DFT results

With DFT (PBEsol), we obtain for Nb substituting for Al in CuAl2O4 (space group Fd-3m) (1 in 8) a length of lattice vector a of 8.177 angstrom, an average distance from the impurity site to the 6 nearest atoms of 2.002 angstrom and a relative change in volume per atom of 3.622 %.
Calculations on Hf substituting for Ta in wolframite-type ScTaO4 (space group P2/c) (12.5% Hf) with DFT (r2SCAN) yield a length of lattice vector a of 4.819 angstrom, a b of 5.697 angstrom, a cell parameter along the c axis of 5.133 angstrom, an average distance from the impurity site to the 6 nearest atoms of 2.082 angstrom and a relative change in volume per atom of 0.832 %.